Simulation summary

r2SCAN gives BaNbSbO6 (Pc) a r2SCAN high-frequency relative permittivity of 4.43. r2SCAN predicts that potassium hydride (Fm-3m) has a r2SCAN high-frequency relative permittivity of 2.58. r2SCAN gives Li5Sc2TaO8 (C2) a r2SCAN high-frequency relative permittivity of 3.88. r2SCAN gives TlLaCd3Se5 (P3m1) a r2SCAN high-frequency relative permittivity of 6.77.